Computed values

Q: What does DFT (r2SCAN) give for tetragonal Li2MgPb3 (P4/mmm) (wavelength: 413, thickness: 10)?
A: The lowest of the three principal plasma energies is 7.85 eV, the second-highest principal plasma energy divided by the highest is 1, the reflectivity R(λ = 413 nm) is 50 %, the plasmonic FOM (−Re ε/Im ε) at 413 nm is 0.45, the CIE L* is 96 and the red–green coordinate a* is -6.

Q: What does hybrid DFT (HSE06) give for Ni2MnO4 (Cmmm)?
A: The net magnetic moment μ is 0.43 Bohr magnetons per atom.

Task: estimate the DFT (r2SCAN) result for rhombohedral NaScS2 (R-3m).
Answer: electronic part of the relative permittivity (εel) 5.50

Task: estimate the r2SCAN+rVV10 result for monoclinic Na4BaTe2 (P2_1/m).
Answer: average volume per atom 36.9 A^3/atom

Task: estimate the DFT (r2SCAN) result for tetragonal ThFe2Si2 (I4/mmm).
Answer: average volume per atom 16.4 A^3/atom

Task: estimate the HSE06+D3 result for trigonal Ba3H4S5 (P-3m1).
Answer: calculated Eg (direct) 3.98 eV and D_calc 3.15 g/cm^3

Task: estimate the DFT (r2SCAN) result for rhombohedral KNa2Tl2 (R-3m).
Answer: net magnetic moment μ 0.00 Bohr magnetons per atom

Task: estimate the r2SCAN+D4 result for monoclinic ZrTiTe4 (P2/m).
Answer: ρλ figure of merit along the least favorable axis 100.1 10⁻¹⁶ Ω m² and in-plane averaged ωp 2.23 eV

Task: estimate the r2SCAN+rVV10 result for Y2Tl (P63/mmc).
Answer: calculated band gap 0.00 eV

Q: What does DFT (r2SCAN) give for Li3VS4 (I-42m)?
A: The electronic part of the relative permittivity (εel) is 4.62, the frequency of the softest optical mode at the Brillouin-zone center is 90 1/cm and the frequency of the highest optical mode at the Γ point (LO–TO splitting included) is 515 1/cm.

Task: estimate the r2SCAN+rVV10 result for KTlSnTe5 (I4/mcm).
Answer: formation energy per atom -0.43 eV atom⁻¹

Q: What does DFT (r2SCAN) give for orthorhombic CsNaHg2P2 (Ibam)?
A: The net magnetic moment μ is 0.00 Bohr magnetons per atom.

Task: estimate the Boltzmann equation in PET-MAD (on a structure that the potential relaxed and DFT didn't) result for rhombohedral CuRhO2 (R-3m) (temperature: 300).
Answer: cutoff MFP giving half of the total lattice thermal conductivity at 300 K by the BTE with a machine-learned force field 61.7 nm

Task: estimate the hybrid DFT (HSE06) result for rhombohedral PbPo(BO3)2 (R-3).
Answer: calculated Eg (direct) 4.55 eV

Task: estimate the r2SCAN+rVV10, for the best-conducting or the mean polarisation result for PbZrCl2 (P-3m1).
Answer: photon energy at which the interband ε2 reaches 1 for the best-conducting or the mean polarization 0.97 eV and lowest plasmon energy (best-conducting or mean polarization) 1.48 eV

Q: What does DFT (r2SCAN) give for tetragonal CeZnAsN (P4/nmm)?
A: The net magnetic moment μ is 0.00 Bohr magnetons per atom.